Computed values

When Al$_2$NP (Cm) is calculated with PET-OMAD-S (machine-learned potential), the volume is 14.8 Å³/atom.
When ordered In$_{0.5}$Ga$_{0.5}$Sb (P3m1) is calculated with PBE+D3(BJ), the lowest optical phonon at the zone centre (negative if imaginary) is 58.76 cm⁻¹.
When SnRuSr$_2$O$_6$ (C2/m) is calculated with DFT-PBEsol (remark: doubtful: it includes the strain energy of another functional's geometry), the formation energy is -2.13 eV/atom.
When ordered Ba$_{0.5}$Sr$_{0.5}$HfO$_3$ (P4/mmm) (sheared by +2.25% between the [001] and [110] axes) is calculated with DFT-r2SCAN, the energy relative to the unstrained cell is 2.105 meV/atom and the shear stress is 2.120 GPa.
When Zn$_{10}$CdCa (P6/mmm) (+3.6% [11$\bar{2}$0] uniaxial strain) is calculated with MACE-MPA-0 (machine-learned potential), the energy relative to the unstrained cell is 2.754 meV/atom and the uniaxial stress, positive in tension is 1.353 GPa.
When ordered Hf$_{0.25}$Ti$_{0.75}$Si (Pmmm) (-0.5% biaxial strain parallel to (001)) is calculated with DFT-PBE, the calculated band gap is 0.00 eV.
When ZnCd$_2$S$_2$Se (P3m1) (sheared by +6.75% between the [0001] and [1$\bar{1}$00] axes) is calculated with DFT-PBE, the mean distance to the nearest neighbour is 2.509 Å, the shortest distance from Zn to its first shell of neighbours is 2.464 Å and the longest distance from Zn to its first shell of neighbours is 2.496 Å.
When ZnCuO2 (P4mm) is calculated with DFT (LDA), the mean Fermi velocity is 5.212 10⁵ m/s.
We ran DFT-r2SCAN on NiCdO$_2$ (P3m1) and found that its formation energy is -0.90 eV/atom.
We ran DFT-r2SCAN on MnCdSeTe (P3m1) and found that its calculated band gap is 0.48 eV.
We ran DFT (LDA) on Ti$_2$LaKO$_6$ (P4/mmm) (-1.5% biaxial strain parallel to (100)) (remark: doubtful) and found that its hole mass (harmonic mean over directions) is 1.335 m_e.
When AgAl (R$\bar{3}$m) is calculated with DFT-PBE, the density of states within about 0.2 eV of the Fermi level is 0.343 states/eV per atom and the mean Fermi velocity is 9.434 10⁵ m/s.